Q: What does r²SCAN+rVV10 give for PdNiGe in P4/nmm?
A: The N(E) within ~0.2 eV of EF is 0.150 states/eV per atom.

Q: What does MS-PBEl give for HgSn3Te3Se in Amm2 (on the lattice of PbSn3Te3Se)?
A: The N(E) within ~0.2 eV of EF is 0.120 states/eV per atom.

Q: What does DFT (r2SCAN) give for PtAu5 in C2/m (at 4 GPa)?
A: The N(E) within ~0.2 eV of EF is 0.319 states/eV per atom.

Task: estimate the sX-LDA result for ScTa3Zr2 in P-62m (in the ScHf3Zr2 lattice).
Answer: N(E) within ~0.2 eV of EF 1.014 states/eV per atom

Task: estimate the DFT (r2SCAN) result for Ti6PtTe2 in P-62m.
Answer: N(E) within ~0.2 eV of EF 0.623 states/eV per atom

Task: estimate the OFR2 result for Nb4MoAl in P4/mmm.
Answer: N(E) within ~0.2 eV of EF 0.581 states/eV per atom

Q: What does hybrid DFT (HSE06) give for LaAg2Al2 in I4/mmm ((110) biaxial strain, ε = +0.75%)?
A: The N(E) within ~0.2 eV of EF is 0.458 states/eV per atom, the strain energy is 0.945 meV per atom and the avg. in-plane stress (+ = tension) is 0.868 GPa.

Task: estimate the HSEsol+SOC result for IrRhZnAl in F-43m (-1.6% biaxial strain in the (110) plane).
Answer: N(E) within ~0.2 eV of EF 0.185 states/eV per atom, mean Fermi velocity ⟨vF⟩ 11.71 10⁵ m/s, strain energy 10.18 meV per atom and avg. in-plane stress (+ = tension) -8.124 GPa

Task: estimate the HSEsol result for TaTiMoRh in P4mm.
Answer: N(E) within ~0.2 eV of EF 0.299 states/eV per atom and mean Fermi velocity ⟨vF⟩ 3.266 10⁵ m/s

Q: What does HSE12 give for TiInSi in Cmcm?
A: The N(E) within ~0.2 eV of EF is 0.288 states/eV per atom.

Task: estimate the hybrid DFT (HSE06) result for Mn2Co3Al in Cmmm (+2.25% biaxial strain in the (100) plane).
Answer: N(E) within ~0.2 eV of EF 0.404 states/eV per atom, spin polarisation in the vicinity of the Fermi level -30.40 %, maximum site-projected spin moment 3.946 μB, strain energy 7.634 meV per atom and avg. in-plane stress (+ = tension) 3.679 GPa

Q: What does DFT (r2SCAN) give for TiSTe in P3m1?
A: The N(E) within ~0.2 eV of EF is 0.452 states/eV per atom.

Q: What does DFT (r2SCAN) give for rock-salt GaP in Fm-3m?
A: The N(E) within ~0.2 eV of EF is 0.508 states/eV per atom and the mean Fermi velocity ⟨vF⟩ is 8.082 10⁵ m/s.

Q: What does DFT (LDA) give for PdPbS4 in C2/m?
A: The N(E) within ~0.2 eV of EF is 0.126 states/eV per atom, the G_Hill is 24.07 GPa, the VRH-averaged elastic modulus E is 64.50 GPa and the polycrystalline Poisson's ratio ν (Hill average) is 0.340.

Task: estimate the WC result for In2SbTe in P4/mmm.
Answer: N(E) within ~0.2 eV of EF 0.367 states/eV per atom and mean Fermi velocity ⟨vF⟩ 9.521 10⁵ m/s

Q: What does HSEsol+SOC give for IrAgCuGa in F-43m (in the IrPdCuGa lattice)?
A: The N(E) within ~0.2 eV of EF is 0.281 states/eV per atom and the mean Fermi velocity ⟨vF⟩ is 8.852 10⁵ m/s.

Task: estimate the optB88-vdW result for PtCu5 in P-62m.
Answer: N(E) within ~0.2 eV of EF 0.343 states/eV per atom

Task: estimate the r²SCAN+SOC result for TiAgInSn in Pmmm (in the ZrAgInSn lattice).
Answer: N(E) within ~0.2 eV of EF 0.502 states/eV per atom and mean Fermi velocity ⟨vF⟩ 4.498 10⁵ m/s

Task: estimate the DFT (r2SCAN) result for Sr2NiCuAs2 in P-6m2 (on the lattice of Sr2NiCuP2).
Answer: N(E) within ~0.2 eV of EF 0.319 states/eV per atom, directionally averaged bare plasma frequency 3.514 eV, in-plane Drude plasma frequency 4.303 eV, product of resistivity and electron mean free path, averaged over directions 27.14 10⁻¹⁶ Ω m² and ρλ perpendicular to the c-axis 18.10 10⁻¹⁶ Ω m²

Task: estimate the DFT (r2SCAN) result for Ca2PdNiZn in Imm2 ((001) biaxial strain, ε∥ = +3%, ε⊥ = 0).
Answer: N(E) within ~0.2 eV of EF 0.472 states/eV per atom, strain energy 15.04 meV per atom and avg. in-plane stress (+ = tension) 3.790 GPa

Task: estimate the hybrid DFT (HSE06) result for Sc3AuGa2 in P4/mmm.
Answer: N(E) within ~0.2 eV of EF 0.459 states/eV per atom

Q: What does OFR2 give for YScAu in I4mm?
A: The N(E) within ~0.2 eV of EF is 1.545 states/eV per atom and the mean Fermi velocity ⟨vF⟩ is 2.220 10⁵ m/s.

Task: estimate the r²SCAN+SOC result for Tl4H3F in I4/mmm.
Answer: N(E) within ~0.2 eV of EF 0.154 states/eV per atom

Task: estimate the PBEsol+SOC result for Fe2GaGe in Fm-3m.
Answer: N(E) within ~0.2 eV of EF 0.946 states/eV per atom

Q: What does hybrid DFT (HSE06) give for HfSc2B6 in P6/mmm?
A: The N(E) within ~0.2 eV of EF is 0.176 states/eV per atom, the G_Hill is 231.9 GPa, the VRH-averaged elastic modulus E is 515.2 GPa, the C11 is 565.6 GPa, the C12 is 52.70 GPa and the C13 is 81.86 GPa.

Task: estimate the DFT (r2SCAN) result for HfMn3CuZn in R3m.
Answer: N(E) within ~0.2 eV of EF 0.832 states/eV per atom

Task: estimate the DFT (r2SCAN) result for RuNi7 in Fm-3m.
Answer: N(E) within ~0.2 eV of EF 1.003 states/eV per atom, spin polarisation in the vicinity of the Fermi level -66.36 % and maximum site-projected spin moment 1.550 μB

Task: estimate the DFT (r2SCAN) result for Cu2HgSnSe3Te in Cm (-1.5% biaxial strain in the (010) plane, other dimensions held).
Answer: N(E) within ~0.2 eV of EF 0.054 states/eV per atom, strain energy 4.953 meV per atom and avg. in-plane stress (+ = tension) -2.100 GPa

Task: estimate the DFT (LDA) result for Ti3S3Se2Te in P3m1 (in the Mo3S3Se2Te lattice).
Answer: N(E) within ~0.2 eV of EF 0.853 states/eV per atom

Q: What does hybrid DFT (HSE06) give for Pb2CdSnTe4 in P4mm?
A: The N(E) within ~0.2 eV of EF is 0.043 states/eV per atom.

Q: What does DFT-PBEsol give for RbPTe3 in Immm?
A: The N(E) within ~0.2 eV of EF is 0.402 states/eV per atom.

Q: What does DFT (r2SCAN) give for LaCoSi3 in I4mm?
A: The N(E) within ~0.2 eV of EF is 0.360 states/eV per atom, the directionally averaged bare plasma frequency is 3.834 eV, the in-plane Drude plasma frequency is 4.000 eV, the intraband plasma frequency ωp (E ∥ c) is 3.480 eV, the product of resistivity and electron mean free path, averaged over directions is 17.84 10⁻¹⁶ Ω m² and the ρλ perpendicular to the c-axis is 17.24 10⁻¹⁶ Ω m².